DFT results

When Fe on the Ti site (Fe_Ti) in titanium carbide (space group Fm-3m) (element-rich limits at μi = μi(pure element) or where a vacancy formation energy reaches zero, other compounds neglected) is calculated with RPBE on r2SCAN geometries (remark: not checked against measurements), the Fe impurity formation energy in the Ti-rich limit, referenced to bulk Fe is 2.18 eV and the Fe impurity formation energy in the C-rich limit, referenced to bulk Fe is 1.68 eV.

We ran TASK on r2SCAN geometries on heavily N-doped diamond (Fd-3m, doping concentration 5.5 × 10²¹ cm⁻³, 3.12% of C lattice sites) (neutral impurities periodically arranged on sites of 3m symmetry, undoped crystal's r2SCAN cell dimensions, no spin-orbit interaction) (remark: not checked against measurements) and found that its ΔE_VBM (doped − undoped, lowest sublevel, minority spin) is -0.207 eV, its minority-spin spectral weight carried by the lowest level arising from the splitting of the valence band maximum (VBM) is 65 %, its doping-induced valence-band-edge shift ΔEv for the second-lowest split component (minority spin) is 0.283 eV and its VBM spectral weight in the second lowest of its split levels (minority spin) is 29 %.

We ran PBEsol ΔSCF on r2SCAN geometries on a Ga–Ga defect pair (Ga_Zr–Ga_Zr) in monoclinic zirconium dioxide (space group P2_1/c) (charge -2, atom: Ga with 6 O at 1.94 to 2.32 Å, part of the defect) (remark: such values missed their lab check, which had only other elements) and found that its Ga 2p core-level shift with respect to Ga_Zr in the -1 charge state is -0.28 eV.

When the etch step CF4(g) → CF3 (on 1 O and 1 Ti) + F (on 1 Ti), with the surface's Ti-O parted (CF4 breaking its C-F bond) on clean (001) surface of anatase TiO2 (1.28 nm² surface cell) is calculated with rev-vdW-DF2//r2SCAN+rVV10 (remark: not checked against measurements; a higher saddle may lie on the way; the saddle covers only a later part of the step; the surface is metastable, as it has a lower form), the reaction barrier with respect to the adsorbed reactant is 1.55 eV, the apparent activation barrier relative to the separated reactants is 1.41 eV and the overall activation barrier (maximum energy increase from any state to a subsequent one) is 1.55 eV.

When intergranular diffusion of In along the Σ5 (210)[001] symmetrical tilt boundary in fcc Ir is calculated with RPBE (remark: the same calculation in r2SCAN missed its lab check), the segregation energy referenced to the solute's lowest-energy site in bulk Ir (negative values favor segregation) is -1.14 eV.

When diffusion of subsurface N toward the Rh(100) surface (10.4 N/nm² adlayer (6/cell), weakest-bound atom, 2.15–4.3 Å deep → subsurface ≤ 2.15 Å deep, most stable site of each range, rest on the surface) is calculated with rev-vdW-DF2 (remark: not checked against measurements; a whole plane shifted sideways, so it may depend on the slab's size), the overall ΔE‡ (no ZPE correction) is 0.72 eV, the zero-point energy correction to the barrier is -0.01 eV and the preexponential factor A at 300 °C is 6.7e+12 s⁻¹.

When HCO adsorbed on Mo(110) with an Br precoverage of 6.2 nm⁻² (surface cell area 1.12 nm²) is calculated with rev-vdW-DF2, the shortest adsorbate-to-substrate C–Mo bond distance is 2.13 Å, the shortest adsorbate-to-substrate O–Mo bond distance is 2.13 Å, the C–H bond distance in the adsorbate is 1.10 Å and the C–O bond distance in the adsorbate is 1.41 Å.

When an O atom (bonded to 3 In and 1 Ga; 3.37 Å from the defect) at interstitial H (charge +1; as a hydroxyl; nearest metals In at 2.5 Å, Ga at 2.7 Å, In at 2.7 Å, In at 2.8 Å and Ga at 2.9 Å) in amorphous InGaO_x (In/Ga = 1/1) is calculated with HSE06 on r2SCAN geometries (remark: such values missed their lab check; a learned potential made the glass), the ¹⁷O QCC (C_Q) is 2.32 MHz.

When aqueous-phase scission of the germanium–silicon bond in Ge(SiH3)(OH)2-SiH3 (a molecular model for SiGe) by the OH⁻ ion (associative path, 1 extra explicit water, 1 M etchant) is calculated with r2SCAN-D4/SMD//B3LYP-D4 (remark: this method missed its lab check; the change with temperature is unreliable; with so few waters the barrier may be far off; ωB97M-V's barriers for Ge and SiGe are far above those from measured etch rates), the lg(k/s⁻¹) per bond from Eyring theory at 80 °C and c(etchant) = 1 mol/L is 2.5.

We ran HSE06 on r2SCAN geometries on an In atom (with a share of the trapped electrons; neighbours O at 2.22, 2.23, 2.23 and 2.33 Å; nearest metal In at 3.33 Å; 3.0 Å from the defect) at interstitial H (charge -1; as a hydroxyl; nearest metals In at 2.5 Å, In at 2.6 Å, In at 2.8 Å, In at 2.9 Å and In at 3.0 Å) in In2O3 with an amorphous structure (remark: such values missed their lab check, which had only other elements; a learned potential made the glass; it may ionize in a larger cell; metals trap two of the electrons, and in HSE06 such forms are almost never as stable as charge +1; includes a lasting rearrangement of the glass) and found that its ¹¹⁵In C_Q is 159 MHz and its ηQ is 0.39.

We ran r2SCAN+rVV10 on the reaction O-SiH3* + glycol → O-SiH2(OCH2CH2OH)* + H2 (co-reactant's ligand exchange; following O-H* + SiH3(NiPr2) → O-SiH3* + HNiPr2; the grafted Si is bonded to one O of the surface) on (101) surface of α-cristobalite SiO2 with 4.9 Q³ silanols per nm² (1.63 nm² supercell) and found that its ZPE(TS) − ZPE(adsorbed reactants) is -0.17 eV, its zero-point vibrational energy (ZPVE) correction to the transition state energy with respect to the isolated reactants is -0.08 eV, its zero-point vibrational energy (ZPVE) correction to the adsorption energy prior to reaction is 0.09 eV and its zero-point energy correction to the reaction energy (separated reactants to separated products) is -0.16 eV.

We ran PBEsol on HSE06 geometries on La on Hf's site next to Si on Hf's site in HfZrO4 (space group Pc) (polar orthorhombic phase, Hf and Zr in alternate (001) planes, charge 0, spin 1/2, about C1 symmetry, nucleus: Si with 4 O at 1.66 to 1.69 Å, part of the defect, 3.0 Å from the atom with the most spin) (remark: a lower, rearranged state exists; the isotropic part lacks core polarization) and found that its isotropic ²⁹Si hyperfine parameter A_iso is 11.6 MHz and its anisotropic ²⁹Si hyperfine constant b (A∥ = a + 2b) is -0.47 MHz.

We ran LC-ωPBE-D3(BJ)/SMD//B3LYP-D4 on the aqueous-phase hydrolysis of the Si-C linkage by H3O⁺ in the Si(CH3)(OH)2-CH3 cluster representing a low-κ organosilicate dielectric (3 extra explicit H2O, [etchant] = 1 M, dissociative mechanism) (remark: this method missed its lab check; probably too high, as the hydronium must stay beside the bond) and found that its G(reactant complex) − G(separated reactants) at 25 °C is 31.0 kJ mol⁻¹, its Gibbs energy of the first transition state relative to the separated reactants (Si-C breaks and H transfer, 25 °C) is 165.0 kJ/mol, its Gibbs free energy of the intermediate (bond cleaved, nothing in its place) relative to the separated reactants at 25 °C is 118.8 kJ mol⁻¹ and its ΔG(separated reactants → product complex) at 25 °C is -46.1 kJ mol⁻¹.

When initially unpassivated HfN(100) with fluorine adsorbed to an areal density of 1.2 atoms/nm² (0.81 nm² surface cell) is calculated with r2SCAN+rVV10 (remark: from a provisional projection), the mean F-Hf ICOHP for added fluorine bonded to 1 Hf is -6.76 eV and the ICOBI-derived mean bond order of F–Hf bonds formed by added F having 1 Hf in the first coordination shell is 0.77.

When OsF6 (solid) (Pnma molecular crystal, 4 f.u. per primitive cell) is calculated with r2SCAN+rVV10//rev-vdW-DF2 (remark: the same calculation in rev-vdW-DF2 missed its lab check on differences between like compounds; melting and decomposition are ignored; the crystal's vibrations may need more k-points; the crystal's electronic state is unsure; a free molecule's electronic state is unsure), the log10(p_vap/Pa) at -125 °C is -4.6, the log10(p_vap/Pa) at -75 °C is 0.1, the log10(p_vap/Pa) at -25 °C is 2.8, the log10(p_vap/Pa) at 25 °C is 4.6 and the subl. temp. (VP = 1 mmHg) is 233 K.

We ran rev-vdW-DF2 on Ru(C6H6)(tmm) adsorbed on Ru(0001) precovered with 3.1 tmm per nm² (1.59 nm² cell, tmm: trimethylenemethane) (remark: this method missed its lab check on clean surfaces; it binds differently on the clean surface) and found that its shift in adsorption energy vs. the clean surface (positive if weaker) is 1.20 eV.

We ran DFT-HSE06 on a near-interface interstitial H atom in the SiO2-on-GaN(1-100) stack (z = 3.3 Å into a-SiO2 (z = 0 at interface 1), nearest bonded atoms 1 O at q = +1 and 1 Si at q = -1) (remark: one site in one model; shallow levels aren't counted; its depth differs with its charge) and found that its equilibrium charge state with EF = E_VBM of GaN is 1 e and its stable charge state at the CBM of GaN is -1 e.

When the F-43m phase of GaP with Se-for-P substitution at 6.25% of the P positions (doping level 1.5×10²¹ cm⁻³) (periodic dopants in the neutral charge state, lattice vectors of the r2SCAN-relaxed undoped host, spin-orbit effects omitted) is calculated with TASK on r2SCAN geometries (remark: not checked against measurements; the sampled k-points may miss some valleys), the EF − EC (undoped host with the same number of electrons in jellium) is 0.330 eV.

We ran HSE06 ΔSCF on r2SCAN geometries on a Zn atom (neighbours O at 1.91, 1.93, 1.99 and 2.05 Å; nearest metal Zn at 2.97 Å; 2.57 Å from the defect) at interstitial H (charge +1; as a hydroxyl; nearest metals Ga at 2.4 Å, Ga at 2.6 Å, Zn at 2.6 Å, Ga at 2.6 Å and Zn at 3.2 Å) in amorphous GaZnO_x (Ga/Zn = 2/1) (remark: not checked against measurements; a learned potential made the glass; without the cell's charged background, about 0.2 eV higher per unit of positive charge) and found that its Zn 2p binding energy relative to the average for zinc in the defect-free film is -0.19 eV.

When an Y substitutional (Y_Ge) in diamond-cubic germanium (at the measured lattice, charge 0, spin 1/2, about C3v symmetry, nucleus: Ge with 4 Ge at 2.45 to 2.48 Å, 4.35 Å from the atom with the most spin, mean of 3 alike) is calculated with DD-PBE0 on HSE06 geometries (remark: this charge is never the stable one; probably depends on the cell's size; sensitive to the k-mesh), the site spin magnetisation (Voronoi-cell integration) is 0.025 electrons.

When La:HfO2 in the antipolar Pbca phase, 6.25 cation% La, with compensating V_O on 1.56% of O sites (polar-phase (001) in-plane lattice, ε∥ = +1%, this phase in its lowest-energy epitaxial orientation, single quasirandom Hf30La2O63 supercell) is calculated with DFT-r2SCAN (remark: not checked against measurements), the min(apc, bpc, cpc) is 5.005 Å, the bpc (apc ≤ bpc ≤ cpc) is 5.107 Å and the longest pseudocubic lattice constant is 5.334 Å.

We ran r2SCAN ΔSCF on r2SCAN+rVV10 geometries on a C atom (in C2H6Al; bonded to 3 H and Al; one of 2 alike) of reacted AlMe3 (split into C2H7AlO (with OH from the slab, with no bond to the surface) and CH3 (on Si)) on dimer-reconstructed Si0.5Ge0.5(100) bearing OH on Si and H on Ge in all dimers, in an alternating left-right pattern along the row (adsorbate coverage of 0.82 per nm²) (remark: its lab check passed, but had no case like this; one random arrangement of the alloy; other products may be lower) and found that its C 1s BE (vs. E_vac of the adsorbate-free surface, one-point calibration to experiment) is 288.14 eV.

When P on the Si site (P_Si) in sinoite (disilicon dinitride oxide) (spin magnetic moments of 1 and 0 μB in charge states 0 and -1, respectively) is calculated with DD-r2SCAN (remark: one charge is never the lowest (negative U); it has rearranged away from the named sites), the ΔQ in the one-dimensional configuration coordinate diagram (0/-1) is 6.85 amu^½ Å and the peak atomic displacement for the 0/-1 charge-state pair is 1.02 Å.

When the reaction I(g) → I(surface) on Nb(110) surface carrying 9.8 adsorbed iodine atoms per nm², with no termination before adsorption (0.92 nm² surface cell) is calculated with RPBE//r2SCAN+rVV10 (remark: r2SCAN+rVV10 missed its lab check; a rebuilt layer, which a real surface needn't reach), the mean differential reaction energy over the range from zero to this coverage is -2.36 eV.